compound; space group; system; functional; D(E) averaged from about 0.2 eV below to about 0.2 eV above EF [states/eV per atom]
monoclinic Ca₂N₂F; C2/c, monoclinic; biaxially strained by -1% in the (001) plane; r2SCAN-L; 0.290